Calculated properties

Calculations on the etch step (*N)(*O)2Si(NH2) + HF(g) → (*N)(*O)2SiF + NH3(g) (HF replacing NH2, with a neighbouring group of the surface as the proton's relay) on a-Si$_2$N$_2$O (1.7 NH$_2$ nm⁻², 3.4 OH nm⁻², 3.4 NH nm⁻²) (Si site, starting coordination 2 O (1.63, 1.64 Å) + 2 N (1.71, 1.72 Å), rupture of the 1.71 Å bond, lateral cell area 1.18 nm²) with RPBE//r²SCAN+rVV10 (remark: not checked against measurements; its edge-sharing tetrahedra may be unusually reactive; one patch of a glass that a learned potential made; one site of one small amorphous model; the surface is metastable, as it has a lower form) yield a reaction energy ΔE$_r$ (free reactants → free products) of -0.92 eV, an energy change on forming the adsorbed products from the separated reactants of -1.04 eV and an E$_{des}$ of the gaseous product of 0.13 eV.

With r²SCAN+rVV10//rev-vdW-DF2, we obtain for CpAl(N(CH$_3$)$_2$)2 on Al/Ru-terminated RuAl(110) (remark: the same calculation in rev-vdW-DF2 missed its lab check on binding energies; an adsorbate's ring lies on the surface, and has nearly left its metal; the slab's lower magnetic state isn't used) a G$_{ads}$ (harmonic), 10 Pa, 200 °C of -2.70 eV, a G$_{ads}$ (harmonic), 10 Pa, 300 °C of -2.32 eV and a G$_{ads}$ (harmonic), 10 Pa, 400 °C of -1.95 eV.

Calculations on a complex of a F substitutional on O and a Ti vacancy in rutile (titanium dioxide) (net charge -3 e) with r²SCAN yield an atoms-in-molecules (AIM) charge of one titanium atom 4.5 Å from the defect's center of 2.30 e.

Calculations on an O atom (bonded to 2 Ga and 1 Zn; 3.52 Å from the defect) at an O vacancy (charge +2; the missing O was bonded to 2 Ga and 1 Zn; nearest metals Ga at 2.0 Å, Ga at 2.3 Å, Zn at 2.5 Å, Ga at 3.1 Å and Ga at 3.4 Å) in gallium zinc oxide (amorphous, 2 Ga per 1 Zn) with LAK on r²SCAN geometries (remark: such values missed their lab check; a learned potential made the glass; includes a lasting rearrangement of the glass) yield an oxygen-17 quadrupolar coupling C_Q of 4.36 MHz.

Calculations on interstitial oxygen at a coherent (10$\bar{1}$1) twin boundary in hexagonal ruthenium (Ru) (P6$_3$/mmc) with PBEsol on r²SCAN geometries (remark: not checked against measurements) yield a segregation energy for the most stable site in the planar fault, with negative values meaning binding of -0.835 eV.

With r²SCAN+rVV10, we obtain for perovskite BaZrO3 with 1 In for Zr and 1 Ta for Zr in 8 formula units (lowest arrangement found, stress-free, space group P-1) (remark: not checked against measurements; its symmetry isn't settled) an effective coordination number of Zr of 6, a maximum displacement of zirconium atoms from their ideal sites of 0.00 Å, an average Ta bond length of 1.999 Å, a length of the shortest bond to any tantalum atom of 1.963 Å, an effective coordination number of Ta of 6 and a maximum displacement of tantalum atoms from their ideal sites of 0.00 Å.

Calculations on Au on Si's site next to interstitial vanadium (V, which isn't a vacancy) in diamond cubic Si (Fd-3m) (charge -1, spin 3/2, about C3v symmetry, nucleus: Au with 4 Si at 2.31 to 2.46 Å and 1 V at 2.61 Å, part of the defect, 2.61 Å from the atom with the most spin) with HSE (remark: sensitive to the k-mesh) yield a Voronoi spin population of the atom of -0.044 electrons, a s-orbital spin population in the atom's PAW sphere of 0.006 electrons, a PAW-sphere p spin population of the atom of -0.049 electrons and an atomic d spin population ρ$_d$ (PAW sphere) of 0.028 electrons.

Calculations on the reaction SiHI3* → SiI3* + H* on Si-terminated ZrSi2(021) (axes c < a < b) with harmonic transition-state theory on optB88-vdW//rev-vdW-DF2 (remark: the same calculation in rev-vdW-DF2 missed its lab check on barriers; the path may rise further; only an estimate, as no saddle converged) yield a log10 k$_f$(200 °C) in s⁻¹ of 11.5, a log10 k$_f$(300 °C) in s⁻¹ of 11.6, a log10 k$_f$(400 °C) in s⁻¹ of 11.8, a log10 of the reverse rate constant in s⁻¹ at 300 °C, per site at unit coverages of 0.6 and a log10 of the probability of reaction per surface impingement from the gas at 300 °C of 0.0.

With HSE, we obtain for C on Si's site near the interface of Al2O3 on 4H-SiC(0001) (3.4 Å into the 4H-SiC from interface 1, the Si face, (0001), of 4H-SiC against Al2O3, at a site bonded to 4 C) (remark: one site in one model; one charge is only metastable; this method missed its lab check) an ε(-1/-2) − E$_{VBM}$, 4H-SiC of 3.15 eV, an ε(-1/-2) relative to the conduction band minimum of 4H-SiC, measured downward of -0.01 eV, a thermodynamic charge-state transition energy (-1/-2) measured from the valence band top of amorphous Al$_2$O$_3$ of 4.70 eV and a depth of the (-1/-2) defect level below the conduction band edge of amorphous Al$_2$O$_3$ of 0.74 eV.

Calculations on the dissociation of adsorbed RhF$_6$ into adsorbed RhF$_5$ and F on O-precovered Rh(111) (9.9 O atoms per nm²) (1.01 nm² surface supercell) with optB88-vdW//rev-vdW-DF2 (remark: the same calculation in rev-vdW-DF2 missed its lab check on clean surfaces' barriers; the barrier may be too high, as the path starts above the reactants' lowest state; the layer rearranges into a higher form than its reference, and a lower one may exist; the search may have missed a lower arrangement of the layer; no saddle was found on the path; it binds differently on the clean surface) yield an E$_{top}$ − E$_{top}$(clean surface) for the proposed reaction path, both vs. gas phase of 2.74 eV.

With binary-encounter-Bethe (BEB) theory on G0W0 levels//ωB97X-D3(BJ), we obtain for gaseous Pt(CO)3(PH3) (name: tricarbonyl(phosphine)platinum) (remark: not checked against measurements) a σ$_{ion}$ (total, electron impact, 70 eV) of 20.6 Å², a σ$_{ion}$ (total, electron impact, 100 eV) of 20.4 Å², a σ$_{ion}$ (total, electron impact, 200 eV) of 16.7 Å², a σ$_{ion}$ (total, electron impact, 500 eV) of 10.0 Å² and a σ$_{ion}$ (total, electron impact, 1000 eV) of 6.16 Å².

Calculations on a Cr substitutional on Al in wurtzite aluminum nitride (charge +2, spin 1/2, about Cs symmetry, nucleus: N with 1 Cr at 1.81 Å and 3 Al at 1.97 to 1.98 Å, 1.81 Å from the atom with the most spin) with DD-PBE0 on HSE06 geometries yield an a$_{iso}$(¹⁴N) of -4.37 MHz, a ¹⁴N anisotropic hyperfine constant b (A∥ = a + 2b) of 2.84 MHz, an e²Qq/h (¹⁴N) of -1.04 MHz and a Voronoi spin population of the atom of -0.015 electrons.